With HSE06 hybrid DFT, we obtain for Ca₂O₈Zr₃ (#12) a theoretical lowest direct band-gap energy E_dir of 5.548 eV.
With r2SCAN meta-GGA, we obtain for the (10-11) surface of As₂O₆Sr (#193) (5.9-Å-thick slab) a theoretical band gap of 3.8 eV.
Calculations on vanadium incorporated on the chromium sublattice in C40 chromium disilicide (#180) (1-in-9 replacement) with r2SCAN meta-GGA yield a substitution energy E_sub of -0.5 eV.
With HSE06 hybrid DFT, we obtain for Sb substituting for Ca in Ca6TaO8 (Fm-3m) (16.7% Sb) a mean density of states in a window of roughly ±0.4 eV centred on EF of 0.000 states/eV per atom.
With SCAN, we obtain for SbAlTe3 (P21/m) (remark: doubtful: it includes the strain energy of another functional's geometry) an E_form of -0.2 eV per atom.
With DFT (PBEsol), we obtain for vanadium incorporated on the strontium sublattice in antiferrodistortive strontium titanate (1-in-8 replacement) (remark: doubtful: differences from other cells or methods may come from unequal k-meshes, smearings or other settings) a largest on-site spin moment of 2.057 Bohr magnetons.
Calculations on Sb substituting for Sn in Si5Ge4Sn (C2) (16.7% Sb) with r2SCAN meta-GGA (remark: doubtful: the k-mesh, or the interpolation on it, may be too coarse) yield a lattice constant a of 12.52 Å, a b-axis length of 5.643 Å and a lattice constant c of 8.879 Å.
Calculations on a neutral tellurium vacancy (V_Te) (next to 3 Pb) in a sheet of PbTe₂Zn (cell size N_atoms = 36) with HISS yield a theoretical largest gap near EF of 0.857 eV and a theoretical E_LUMO − E_HOMO of 0.857 eV.
With PET-OMat-S+D3(BJ) (machine-learned potential), we obtain for La substituting for Y (site 2 of 2) in YHBrI (P-6m2) (1 in 8) a substitution energy E_sub of -0.1 eV.
Calculations on HfSn₄Ti₆ (#166) with DFT (PBEsol) yield a mean density of states in a window of roughly ±0.4 eV centred on EF of 1.019 states/eV per atom.
With PET-OMat-S+D3(BJ) (machine-learned potential), we obtain for InSSb (#12) a volume per atom of 28 A^3/atom.
With HSE06 hybrid DFT, we obtain for chromium incorporated on the molybdenum sublattice (Cr_Mo) in AlCMoNb (#186) (1-in-8 replacement) a substitution energy E_sub of 1.4 eV.
Calculations on calcium incorporated on the iron sublattice (Ca_Fe) (site 1 of 2) in iron(II,III) oxide (#38) (1-in-18 replacement) with DFT (PBEsol) (remark: doubtful: it relaxed to a cell whose proportions differ from the given one's by over 8%) yield a substitution energy E_sub of -4.0 eV.
With DFT-LDA, we obtain for Ga₈Sn (#139) a mean density of states in a window of roughly ±0.2 eV centred on EF of 0.373 states/eV per atom.
Calculations on a neutral palladium-on-gallium antisite (Pd_Ga) in AlGa₄Pd (#140) (cell size N_atoms = 24) with HSE06 hybrid DFT yield a mean density of states in a window of roughly ±0.4 eV centred on EF of 0.275 states/eV per atom.
With HSE06 hybrid DFT, we obtain for a neutral interstitial fluorine atom (Fᵢ) in copper cobaltite (#227) (28-atom host supercell, chemical potentials taken from the elemental phases) (remark: doubtful: it includes the strain energy of another functional's geometry) a defect formation energy of 0.8 eV.